First-principles data

Formula & Method & Shortest adsorbate-surface Ti-Ti bond length [Å] & Shortest N–Ti bond length between adsorbate and surface [Å] & Shortest Cl–Ti bond length between adsorbate and surface [Å] & Ti–N bond distance in the adsorbate [Å] & Longest intra-adsorbate C-N bond length [Å] & Longest intra-adsorbate Ti-Cl bond length [Å] \\
\hline
Ti(N(CH3)2)2Cl2 adsorbate on a Ti5Si3(0001) slab with Si/Ti termination & rev-vdW-DF2 & 2.95 & 2.18 & 2.44 & 2.02 & 1.49 & 2.34 \\